Within optB88-vdW//rev-vdW-DF2, AlF adsorbed on the Rh(100) surface (remark: the same calculation in rev-vdW-DF2 missed its lab check) is found to have an adsorption energy (negative if bound) of -3.55 eV and a formation energy (against Al(s), HF(g) and H2(g)) of -3.70 eV.
a free-standing (100) slab of antipolar orthorhombic (Pbca) ZrO2 with 6 cation layers (orientation referred to a 10.1 Å × 5.3 Å × 5.1 Å cell, in-plane strain ε_xx = ε_yy = -3%, uncovered faces) was studied in r2SCAN+rVV10 (remark: not checked against measurements; it may have no barrier to the lower form; only metastable), where its spacing between cation layers 1 and 2 (counted from the face with the higher vacuum level) equals 2.694 Å, its spacing between cation layers 2 and 3 (counted from the face with the higher vacuum level) equals 2.771 Å, its spacing between cation layers 3 and 4 (counted from the face with the higher vacuum level) equals 2.405 Å, its spacing between cation layers 4 and 5 (counted from the face with the higher vacuum level) equals 2.757 Å and its spacing between cation layers 5 and 6 (counted from the face with the higher vacuum level) equals 2.640 Å.
Within G0W0@ωB97X-D3(BJ)//ωB97X-D3(BJ), gaseous GeEtCl (name: chloro(ethyl)germanium) is found to have a binding energy of occupied level 7 (counted from the highest, with levels of like energy grouped) of 15.6 eV and a binding energy of occupied level 8 (counted from the highest, with levels of like energy grouped) of 16.5 eV.
Within BEEF-vdW on rescaled rev-vdW-DF2 geometries, atomic O on the Mo/Si-terminated tetragonal MoSi2(110) surface (O areal density 1.9 nm⁻², minimum-energy site) (remark: the same calculation in rev-vdW-DF2 missed its lab check on pure metals) is found to have an adsorption energy (O taken from gaseous H2O minus H2, negative if exothermic) of -0.93 eV.
Within HSE06, an N atom (bonded to 3 Si at 1.74 to 1.82 Å; 3.5 Å from the defect's centre; 1.9 Å into the amorphous Si4O5N2 from the interface) at a Si dangling bond (backed by three Si, a centre of the Pb family) with P in place of the Si (charge 0; 0.9 Å into the Si from the interface) in a stack of Si(001)–Si4O5N2 interface (remark: one small model of the interface) is found to have an intrinsic-atomic-orbital (IAO) charge of N (ground state) of -1.11 e.
Within ωB97M-V/SMD//B3LYP-D4, the second transition state in the aqueous cleavage of the B-O bond of BF2-OSi(OH)3 (a cluster model of borosilicate glass) by F⁻ with NH4⁺ (3 further explicit waters, etchant at 1 mol/L, its parts already together, associative path; at this point: B-F forms, B-O breaks and H transfer) is found to have a B-O Wiberg bond order (bond to the leaving group) of 0.09, an intrinsic atomic orbital charge on the central B of 1.12 e and an intrinsic atomic orbital charge on the leaving O of -0.94 e.
interstitial O at the interfaces of SiO2 with both polar surfaces of 4H-SiC (Si-face 4H-SiC(0001)/SiO2 interface 1, 0.3 Å on the 4H-SiC side, 1 C + 1 Si coordination for charge 0, 2 Si coordination for charge -2) was studied in HSE06 (remark: one site in one model; the defect moves or rebonds away from this site; its depth differs with its charge), where its net spin moment (charge state -2) equals 0.00 μB, its length of the O atom's shortest bond, to Si (charge state -2) equals 1.589 Å and its intrinsic atomic orbital (IAO) charge of the O atom (charge state -2) equals -0.90 e.
The reaction Ga* + 3 CH3SH(g) → Ga vacancy holding 3 H + Ga(SCH3)3(g) at a top Ga atom (originally bonded to 3 O) on bare β-Ga2O3(010) (1.37 nm² cell) was studied in r2SCAN+rVV10 (remark: this method missed its lab check on which materials etch; the surface is metastable, as it has a lower form), where its overall reaction energy per atom removed equals -3.24 eV.
gaseous Ta(tBu)F4 (name: (tert-butyl)tetrafluorotantalum) was studied in G0W0@ωB97X-D3(BJ)//ωB97X-D3(BJ) (remark: not checked against measurements), where its binding energy of occupied level 19 (counted from the highest, with levels of like energy grouped) equals 25.9 eV, its binding energy of occupied level 20 (counted from the highest, with levels of like energy grouped) equals 35.8 eV and its binding energy of occupied level 21 (counted from the highest, with levels of like energy grouped) equals 36.6 eV.
Within r2SCAN+rVV10, one H2 molecule in silicon-rich hydrogenated amorphous silicon nitride (SiN:H) with 13% H (modelled as Si52N56H16) (at one cell's lowest site, centred 2.18 Å from the nearest atom of the undisturbed glass, closest contact H to H 2.05 Å, at rest) (remark: the glass is a bond-switching model) is found to have a Bader charge of the molecule of -0.01 e, a bond length in the molecule of 0.748 Å, a largest displacement of an atom of the glass of 0.04 Å and a strain energy of the glass of 0.00 eV.
A P–vacancy defect pair (P_Ge–V_Si) in zinc-blende SiGe (an ordered alloy, charge +1, C3v symmetry, atom: the defect's P, with 3 Si as neighbours) was studied in r²SCAN, where its on-site force constant (stiffest axis, with all other atoms held) equals 12.3 eV/Å², its on-site force constant (middle axis, with all other atoms held) equals 12.3 eV/Å² and its on-site force constant (softest axis, with all other atoms held) equals 5.12 eV/Å².
A Sn–Cr defect pair (Sn_Si–Cr_i) in c-silicon (charge +1, spin 5/2, about C2v symmetry, nucleus: Si with 3 Si at 2.32 to 2.39 Å, 1 Cr at 2.51 Å and 1 Sn at 2.61 Å, 2.51 Å from the atom with the most spin, mean of 2 alike) was studied in HSE06 (remark: the isotropic part lacks core polarization), where its principal ²⁹Si hyperfine value (smallest in size) equals 6.69 MHz, its principal ²⁹Si hyperfine value (middle in size) equals 6.97 MHz and its principal ²⁹Si hyperfine value (largest in size) equals 9.20 MHz.
the reaction Co(CH3CH(CH3)NC(CH2)NCH(CH3)CH3)(iPr-amd)* → Co(iPr-amd)* + CH3CH(CH3)NC(CH2)NCH(CH3)CH3* on Co/Si-terminated CoSi2(110) (iPr-amd: N,N'-diisopropylacetamidinate) was studied in harmonic transition-state theory on RPBE//rev-vdW-DF2 (remark: no saddle was found on the path), where its log10 of the forward rate constant in s⁻¹ (200 °C) equals 7.8, its log10 of the forward rate constant in s⁻¹ (300 °C) equals 8.7, its log10 of the forward rate constant in s⁻¹ (400 °C) equals 9.4 and its log10 of the backward rate constant in s⁻¹ (300 °C, per site at unit coverages) equals -11.9.
wurtzite GaN with Ca on 18.8% of the cation sites and compensating vacancies on 6.25% of the N sites (stress-free, one quasi-random Ga39Ca9N45 cell) was studied in PBEsol (remark: not checked against measurements; the gap is narrow, which makes responses unsure), where its static permittivity perpendicular to c (at fixed strain) equals 12.17 and its static permittivity along c (at fixed strain) equals 13.50.
Within rev-vdW-DF2, an ordered monolayer of the carboxylic acid C19H38O2 (R-COOH → RCOO* + ½ H2, R = octadecyl) on clean TiN(100) surface (3.74 molecules/nm², 1 per cell) (remark: not checked against measurements) is found to have a reaction energy per molecule (from the uncoated surface and the gas, negative if favourable) of -3.74 eV, a reaction energy per area (from the uncoated surface and the gas, negative if favourable) of -14.0 eV/nm² and a work function of the uncoated surface of 3.20 eV.
A N–Sn defect pair (N_Ge–Sn_Ge) in diamond-cubic germanium [Fd-3m] (at the measured lattice, charge 0, C3v symmetry, atom: the defect's N, with 3 Ge and 1 Sn as neighbours) was studied in r²SCAN, where its single-atom (Einstein) wavenumber (stiffest axis, with all other atoms held) equals 394 cm-1, its single-atom (Einstein) wavenumber (middle axis, with all other atoms held) equals 347 cm-1 and its single-atom (Einstein) wavenumber (softest axis, with all other atoms held) equals 347 cm-1.
Within HSE06, S on As's site next to a vacancy of Ga in zinc-blende GaAs [F-43m] (charge -1, spin 1/2, about Cs symmetry, nucleus: Ga with 4 As at 2.46 to 2.50 Å, 2.47 Å from the atom with the most spin, mean of 2 alike) (remark: the isotropic part lacks core polarization) is found to have an isotropic ⁶⁹Ga hyperfine coupling a of 28.9 MHz and an axial ⁶⁹Ga hyperfine coupling b (A∥ = a + 2b) of 11.1 MHz.
Within r2SCAN ΔSCF, F on O's site next to Y on Zr's site in HfZrO4 [Pc] (polar orthorhombic phase, Hf and Zr in alternate (001) planes, charge -2, on the O site with 2 Zr at 2.04 to 2.16 Å and 1 Hf at 2.13 Å, atom: Y with 1 F at 2.19 Å and 6 O at 2.21 to 2.41 Å, part of the defect) (remark: such values missed their lab check, which had only other elements) is found to have a core-level Y 3d binding-energy shift (relative to Y on Hf's site at charge -1) of -0.25 eV, an initial-state part of the Y 3d shift (relative to Y on Hf's site at charge -1) of 0.27 eV and a final-state (screening) part of the Y 3d shift (relative to Y on Hf's site at charge -1) of -0.52 eV.
Within HSE06, S on O's site next to Sr on Hf's site in monoclinic HfO2 [P21/c] (charge -1, spin 1/2, on the O site with 3 Hf at a mean 2.08 Å, about C1 symmetry, nucleus: O with 3 Hf at 2.07 to 2.20 Å and 1 Sr at 2.42 Å, 3.02 Å from the atom with the most spin) (remark: this charge is never the stable one) is found to have a net p spin on the atom (in its PAW sphere) of 0.019 electrons.
the aqueous-phase oxidation of SiH2(GeH3)-GeH3 (a cluster representing SiGe) at the Si-Ge bond by the HO2⁻ ion (+1 explicit H2O, [etchant] = 1 M, multi-step oxidation mechanism) was studied in PBE0-D3(BJ)/SMD//B3LYP-D4 (remark: this method missed its lab check; the change with temperature is unreliable; with so few waters the barrier may be far off; ωB97M-V's barriers for Ge and SiGe are far above those from measured etch rates), where its log10 of the Eyring rate per bond in s⁻¹ (80 °C, 1 mol/L of etchant) equals 6.2.
An Al–F defect pair (Al_Si–F_O) in hafnium silicate [I41/amd] (charge +1, spin 1/2, about C1 symmetry, nucleus: O with 1 Al at 1.79 Å and 2 Hf at 2.20 to 2.36 Å, with the most spin) was studied in DD-PBE0 on HSE06 geometries, where its isotropic ¹⁷O hyperfine coupling a equals -48.7 MHz, its axial ¹⁷O hyperfine coupling b (A∥ = a + 2b) equals -126 MHz, its quadrupole coupling eQVzz/h of ¹⁷O equals -14.7 MHz and its net spin on the atom (in its Voronoi cell) equals 0.849 electrons.
Fe at an interstitial site (Fe_i) in tungsten [Pm-3n] was studied in PBEsol on r2SCAN geometries (remark: not checked against measurements), where its solution energy (against bulk Fe) equals 4.60 eV.
Within LAK on r2SCAN geometries, an O atom (bonded to 1 In, 1 Ga and 2 Zn; 3.36 Å from the defect) at an O vacancy (charge 0; the missing O was bonded to 1 In and 2 Ga; nearest metals Ga at 1.8 Å, In at 1.8 Å, Ga at 2.8 Å, Ga at 3.3 Å and Zn at 3.3 Å) in amorphous In-Ga-Zn oxide (In:Ga:Zn = 1:3:2) (remark: such values missed their lab check; a learned potential made the glass) is found to have a quadrupole coupling C_Q of ¹⁷O of -2.72 MHz.
Ir on Al's site in MgAl2O4 spinel [Fd-3m] was studied in r²SCAN (remark: this charge state isn't settled), where its distance from the Ir atom to its nearest neighbour, O (charge +2) equals 1.96 Å, its displacement of the Ir atom from the lattice site (charge +2) equals 0.00 Å, its distance from the Ir atom to its nearest neighbour, O (charge +1) equals 2.00 Å, its displacement of the Ir atom from the lattice site (charge +1) equals 0.01 Å, its distance from the Ir atom to its nearest neighbour, O (charge 0) equals 2.07 Å and its displacement of the Ir atom from the lattice site (charge 0) equals 0.01 Å.
Within PBEsol, Ti diffusion along the Σ3 (110) twist grain boundary in bcc Mo (remark: the same calculation in r2SCAN missed its lab check) is found to have an energy of the substitutional Ti above the most stable state of Ti there of 0.00 eV and an energy of the pair of substitutional Ti and a vacancy on Mo sites above the most stable state of Ti there of 2.67 eV.
the reaction Al(N(CH3)2)Cl* → AlCl* + N(CH3)2* on Al/Ru-terminated RuAl(110) was studied in harmonic transition-state theory on r2SCAN+rVV10//rev-vdW-DF2 (remark: the same calculation in rev-vdW-DF2 missed its lab check on barriers; the slab's lower magnetic state isn't used), where its log10 of the forward rate constant in s⁻¹ (200 °C) equals 7.8, its log10 of the forward rate constant in s⁻¹ (300 °C) equals 8.6, its log10 of the forward rate constant in s⁻¹ (400 °C) equals 9.1 and its log10 of the backward rate constant in s⁻¹ (300 °C, per site at unit coverages) equals 10.8.
layered hexagonal (held flat) GaN with Mg on 16.7% of the cation sites and Ti on 16.7% of the cation sites (clamped to the wurtzite phase's (0001) plane at +2% biaxial strain, one quasi-random Ga32Mg8Ti8N48 cell) was studied in PBEsol (remark: not checked against measurements), where its lattice constant a equals 3.297 Å and its lattice constant c equals 4.666 Å.
The reaction NH3(g) → NH2* + H* (dissociative adsorption) at two bonded surface atoms (bare C and bare C) on otherwise H-covered diamond(110) (1.07 nm² cell) was studied in r2SCAN+rVV10 (remark: this method missed its lab check on barriers), where its activation barrier (from the adsorbed state) equals 1.20 eV, its transition-state energy (relative to the separated reactants) equals 0.95 eV and its reverse barrier equals 2.92 eV.
An O atom (neighbours Ga at 1.86 Å (which has 4 O), Ga at 1.87 Å (3 O), Ga at 1.94 Å (4 O); 3.0 Å from the defect) at an O vacancy with two H 3.0 Å away (charge +1; as H2; the missing O was bonded to 1 Ga and 2 Zn; the metals nearest to the vacant site are Ga at 1.8 Å, Zn at 2.6 Å, Zn at 2.8 Å, In at 3.1 Å and Ga at 3.7 Å) in amorphous InGaZnO4 of low density (4.75 g/cm³) was studied in HSE06 on r2SCAN geometries (remark: a learned potential made the glass; the structure isn't a minimum in HSE06; this form is never the stable one in HSE06), where its net s spin on the atom (in its PAW sphere) equals 0.005 electrons and its net p spin on the atom (in its PAW sphere) equals 0.053 electrons.
Al-terminated Al3Ti(110) with 11.4 Cl per nm² preadsorbed plus a further adsorbed Cl atom (slab cell with a surface area of 1.4 nm²) was studied in rev-vdW-DF2 (remark: this method missed its lab check on clean surfaces; the surface itself rearranges; the layer rearranges into a lower form than its reference; an adsorbed state may be short-lived; may include a further rebuilding of the surface), where its adsorption energy (negative if bound) equals -2.99 eV and its change in adsorption energy from the clean surface (positive if weaker) equals 0.71 eV.
gaseous HfF4(py) (name: tetrafluoro(pyridine)hafnium) was studied in binary-encounter-Bethe (BEB) theory on G0W0 levels//ωB97X-D3(BJ) (remark: not checked against measurements), where its total electron-impact ionization cross section at 12 eV equals 0.179 Å², its total electron-impact ionization cross section at 15 eV equals 1.18 Å², its total electron-impact ionization cross section at 20 eV equals 5.04 Å², its total electron-impact ionization cross section at 30 eV equals 11.5 Å², its total electron-impact ionization cross section at 50 eV equals 17.8 Å² and its total electron-impact ionization cross section at 70 eV equals 20.0 Å².
the gas-phase reaction MoCp2 + Si(OOH)(OSiH3)3 → MoH(OOSi(OSiH3)3)Cp2 (second reactant: a molecular model of a hydroperoxide; surface modeled: silica) was studied in PW6B95-D3(BJ)//ωB97X-D3(BJ) (remark: not checked against measurements), where its activation enthalpy at 298 K (from separated reactants, triplet path) equals 34.9 kJ/mol.